1. non-crystalline TiSi2O6, one NH3 molecule, at one cell's bottleneck, in a ring of 1 Ti, 5 Si and 6 O atoms, centred 1.66 Å from the nearest atom of the undisturbed glass, closest contact H to O 1.76 Å: r2SCAN+rVV10 (remark: a learned potential made the glass; one of the path's saddles is unconfirmed, so the barrier may be too low; a lower path may be missing) length of the hop over the barrier 4.5 Å, largest net move of an atom of the glass in the hop over the barrier 0.6 Å, barrier of that single hop from its shallower side (at coarser settings) 0.95 eV, barrier of that single hop from its deeper side (at coarser settings) 1.43 eV
2. reaction SiBr* + H* → HBr* + Si* on Mo/Si-terminated tetragonal MoSi2(110): harmonic transition-state theory on RPBE//rev-vdW-DF2 (remark: the path's real top is probably higher; only an estimate, as no saddle converged) log10 of the forward rate constant in s⁻¹ (200 °C, per site at unit coverages) 0.6, log10 of the forward rate constant in s⁻¹ (300 °C, per site at unit coverages) 2.7, log10 of the forward rate constant in s⁻¹ (400 °C, per site at unit coverages) 4.1, log10 of the backward rate constant in s⁻¹ (300 °C, per site at unit coverages) 9.5
3. clean Si0.5Ge0.5(001)(2×1), band of the antisymmetric Si-H stretch of SiH2 bonded to two Si (one mode per cell) at the reacting site after the step Si2H6(g) → Si2H5* + H* (at the two atoms of one dimer (bare Si and bare Si)), 2.5 nm² per periodic cell: DFT-PBEsol (remark: the product may have lower forms) mean length of the stretching bonds 1.503 Å
4. Sn on Zn's site with added H near the interface of amorphous Al2O3 on ZnO(11-20), 2.3 Å into the ZnO from interface 1: DFT-HSE06 (remark: one site in one model) net spin moment (charge state +1) 0.00 μB
5. Cl2 on bare beta-Si3N4(0001), coverage 0.67 per nm², reacted: split into 2 × Cl (on Si), 1 Cl-Cl bond opened: RPBE-D3//r2SCAN+rVV10 (remark: not checked against measurements; the surface is metastable, as it has a lower form; other products may be lower) reactive adsorption energy from the gas (negative if exothermic) -3.65 eV
6. α-cristobalite SiO2(101) with 4.9 single silanols per nm², reaction O-H* + Ti(C5Me5)(OMe)3 → O-Ti(C5Me5)(OMe)2* + MeOH (first ligand exchange), 1.63 nm² cell: HSE06-D3(BJ)//r2SCAN+rVV10 lowest unoccupied level of the slab (after the step, with any gaseous product gone, relative to vacuum) -1.29 eV
7. bare (010)-oriented β-Ga2O3 surface, surface O atom (bonded to 3 Ga; 0.1 Å above the adsorbate-free surface's top heavy atom) beside reacted TaCl5 (split into Cl4Ta (on Ga and O) and Cl (on Ga)), adsorbed at an areal density of 0.73/nm²: HSE06 ΔSCF on r2SCAN+rVV10 geometries (remark: its lab check passed, but had no case like this; the surface is metastable, as it has a lower form; other products may be lower) core-level O 1s binding energy (from the vacuum level of the adsorbate-free surface, calibrated to one measured line) 536.36 eV, core-level O 1s binding-energy shift (relative to the substrate's own line) 0.07 eV
8. gaseous CoEt(CO)4, name: tetracarbonyl(ethyl)cobalt: ωB97X-D3(BJ) shortest Co-C distance (center to ligand) 1.809 Å, longest Co-C distance (center to ligand) 2.056 Å, smallest C-Co-C angle 84 degrees, largest C-Co-C angle 180 degrees
9. Al2Cu (#140), suspended (101)-oriented film, 0.75 nm in thickness,, 12 atomic planes, both surfaces ending in Al 0.34 Å above the adjacent Cu plane as cut, ordered Cl overlayer adsorbed on the upper surface at a coverage of 4.3 atoms nm⁻²: DFT-r2SCAN (remark: not checked against measurements) adsorption energy per Cl atom (against ½ Cl2, negative if bound, without zero-point energy) -2.49 eV
10. bixbyite In2O3 (#206), migration of the Sc(In)–V(In) pair, path: the lowest for long-range travel, charge -3: DFT-PBEsol (remark: not checked against measurements) migration barrier 2.09 eV
11. ligand swap between (COD)PtH(CH3) and BH3 in the gas phase, forming (COD)PtH2 + BH2CH3, cod: 1,5-cyclooctadiene: transition-state theory with Eckart tunneling on r2SCAN-D4//ωB97X-D3(BJ) (remark: not checked against measurements; overstated, as the saddle lies below the reactants) log10 of the rate constant in cm³ molecule⁻¹ s⁻¹ (100 °C, high-pressure limit) -11.0, log10 of the rate constant in cm³ molecule⁻¹ s⁻¹ (200 °C, high-pressure limit) -11.6, log10 of the rate constant in cm³ molecule⁻¹ s⁻¹ (300 °C, high-pressure limit) -11.9, log10 of the rate constant in cm³ molecule⁻¹ s⁻¹ (400 °C, high-pressure limit) -12.2
12. a-GaZnO (Ga:Zn = 5:1), O atom (bonded to 2 Ga and 1 Zn at 1.83 to 2.03 Å), undefected host, quenched structure no. 3: DFT-r2SCAN (remark: such values missed their lab check; a learned potential made the glass) quadrupole coupling C_Q of ¹⁷O 5.71 MHz, field-gradient asymmetry η 0.55
13. GaSb (F-43m), Ga vacancy at the Ga core of the 30° Shockley partial, Burgers vector 1/6⟨112⟩, line along ⟨110⟩, glide plane (111), core structure: glide set, with its core atoms paired along the line, one defect per 17.3 Å of line: DFT-r2SCAN (remark: this method missed its lab check in Si) binding energy to the dislocation (positive if they attract, charge 0) 1.07 eV
14. Si3H8 adsorbed on Si-terminated IrSi(011) (axes b < a < c) precovered with 8.9 Cl per nm², 1.57 nm² cell: optB88-vdW//rev-vdW-DF2 (remark: the same calculation in rev-vdW-DF2 missed its lab check on clean surfaces) adsorption energy (negative if bound) -0.56 eV
15. wurtzite AlN (P63mc), Ga on Al's site next to Mg on Al's site, charge 0, spin 1/2, about Cs symmetry, nucleus: N with 3 Al at 1.88 to 1.89 Å and 1 Ga at 1.95 Å, 2.99 Å from the atom with the most spin: DFT-HSE06 principal ¹⁴N hyperfine value (smallest in size) -0.88 MHz, principal ¹⁴N hyperfine value (middle in size) -0.93 MHz, principal ¹⁴N hyperfine value (largest in size) 9.86 MHz, core-polarization part of the isotropic ¹⁴N hyperfine coupling -3.51 MHz
16. In-Ga-Zn oxide (amorphous, 1:1:2 metal atomic ratio), Zn atom (neighbours O at 1.97, 1.98, 2.01 and 2.02 Å; nearest metal Zn at 2.89 Å; 5.1 Å from the defect) at an O vacancy with one H 2.2 Å away (charge 0; as H on metal; the missing O was bonded to 2 Ga and 1 Zn; the metals nearest to the vacant site are Ga at 1.9 Å, Zn at 2.5 Å, Ga at 2.7 Å, Zn at 3.1 Å and Zn at 3.2 Å): LAK on r2SCAN geometries (remark: not checked against measurements; a learned potential made the glass; the isotropic part lacks core polarization; this form is never the stable one in HSE06) isotropic ⁶⁷Zn hyperfine coupling 18.5 MHz, principal ⁶⁷Zn hyperfine value (smallest in size) 17.4 MHz, principal ⁶⁷Zn hyperfine value (middle in size) 17.7 MHz, principal ⁶⁷Zn hyperfine value (largest in size) 20.5 MHz
17. ZnGaInO4 (#10), tin on the gallium site complexed with nitrogen on the oxygen site, cations ordered, O site, first shell of 2 Ga + 2 Zn with mean distance 2.03 Å, m_tot = 1 μB at q = +1 and 0 μB at q = 0, metastable (not lowest-energy) state at q = 0: DFT-HSE06 mass-weighted displacement ΔQ between the charge states (+1/0) 3.33 amu^½ Å, largest displacement of an atom between the charge states (+1/0) 0.23 Å
18. adsorbed CHOH on Me-amd-precovered (2.5 nm⁻²) Ir(111), 1.61 nm² cell, Me-amd: N,N'-dimethylacetamidinate: rev-vdW-DF2 net Bader charge on the adsorbate -0.22 e, work function change on adsorption 0.05 eV, highest harmonic wavenumber of the adsorbate 3230 cm-1
19. substitutional indium on an titanium site in a-Ru50Ti50, site average: PBEsol on r2SCAN geometries (remark: the same calculation in r2SCAN missed its lab check; a learned potential made the glass; only 1 site gave a value; sites were chosen for an easy hop of the host's atom) activation energy of the vacancy hop relative to Ti's own (barrier difference less binding) 0.17 eV
20. P-4m2 phase of Si3Ge with indium substituted for 3.12% of its germanium atoms (3.8×10²⁰ dopants per cm³), ordered alloy, neutral dopants in a periodic supercell, undoped r2SCAN lattice parameters, without SOC: DFT-r2SCAN (remark: the same calculation in HSE06 missed its lab check) optical effective mass (undoped host with as many holes in rigid bands) 0.324 m_e, unscreened plasma energy (undoped host with as many holes in rigid bands) 1.27 eV
21. a-GaZnO (Ga:Zn = 1:1), Ga atom (neighbours O at 1.77, 1.82 and 1.88 Å; H at 1.60 Å; nearest metal Zn at 2.93 Å; 1.59 Å from the defect) at an O vacancy holding one H (charge +1; as H on metal; the missing O was bonded to 2 Ga and 1 Zn; nearest metals Ga at 1.6 Å, Ga at 2.0 Å, Zn at 2.5 Å, Zn at 3.1 Å and Zn at 3.3 Å): DFT-r2SCAN (remark: such values missed their lab check; a learned potential made the glass; the sign means little, as η is near 1) quadrupole coupling C_Q of ⁷¹Ga -12.9 MHz, field-gradient asymmetry η 0.94
22. In-Ga-Zn oxide (amorphous, 1:2:1 metal atomic ratio), Ga atom (with a share of the trapped electrons; neighbours O at 1.89, 1.92 and 1.95 Å; nearest metal Ga at 2.46 Å; 4.03 Å from the defect) at interstitial H (charge -1; as a hydroxyl; nearest metals In at 2.7 Å, In at 2.9 Å, Ga at 3.1 Å, Ga at 3.2 Å and In at 3.2 Å): DFT-r2SCAN (remark: such values missed their lab check; a learned potential made the glass; metals trap two of the electrons, and in HSE06 such forms are almost never as stable as charge +1; includes a lasting rearrangement of the glass) quadrupole coupling C_Q of ⁷¹Ga -26.3 MHz, field-gradient asymmetry η 0.67
23. 4H-SiC, iridium on the silicon site, 4H host, spin-1 center with charge -1 at the hexagonal silicon site, roughly Cs symmetric: PBEsol on HSE06 geometries (remark: the ground state is unsure) net spin on all the C atoms 0.84 electrons, net spin on all the Ir atoms 0.67 electrons, net spin on all the Si atoms 0.49 electrons
24. cubic Y2O3 (Ia-3), interstitial H next to interstitial H, charge -1, spin 1/2, about C3 symmetry, nucleus: O with 4 Y at 2.25 to 2.31 Å and 1 H at 2.53 Å, 2.53 Å from the atom with the most spin, mean of 3 alike: DD-PBE0 on HSE06 geometries (remark: this charge is never the stable one) isotropic ¹⁷O hyperfine coupling a -12.4 MHz, axial ¹⁷O hyperfine coupling b (A∥ = a + 2b) -7.59 MHz, quadrupole coupling eQVzz/h of ¹⁷O -0.92 MHz, net spin on the atom (in its Voronoi cell) 0.042 electrons